Computed values

| compound | system | method | remark | result |
|---|---|---|---|---|
| amorphous InGaZnO4 | Ga atom (bonded to 5 O; 3.55 Å from the defect) at interstitial H (charge -1; as H on metal; nearest metals In at 1.8 Å, In at 1.8 Å, Ga at 2.7 Å, Ga at 3.1 Å and In at 3.2 Å) | DFT-r2SCAN | such values missed their lab check; a learned potential made the glass; usually not the lowest form at this charge | quadrupole coupling C_Q of ⁷¹Ga -9.4 MHz; field-gradient asymmetry η 0.87 |
| amorphous multicomponent oxide with In, Ga and Zn cations in a mole ratio of 1:3:2 | Ga atom (bonded to 4 O at 1.78 to 1.94 Å), undefected host, quenched structure no. 2 | HSE06 on r²SCAN geometries | such values missed their lab check; a learned potential made the glass | quadrupole coupling C_Q of ⁷¹Ga -24.7 MHz |